AlTaO$_{4}$ [P2$_{1}$/c] | r2SCAN meta-GGA | crystallographic density D$_{x}$ 7.454 g cm⁻³ | mean distance to the closest neighbouring atom 1.890 Å | cell parameter a 6.980 Å | cell parameter along the b axis 4.885 Å | lattice constant c 7.229 Å | lattice angle β of the conventional cell 100.5 deg [experiment: AlTaO4 (alumotantite, Pbcn): density 7.47 g/cm³]